When K2MnCl6 (Fm-3m) is calculated with time-dependent LDA, the main peak of electron energy loss by TDDFT is 23.5 eV.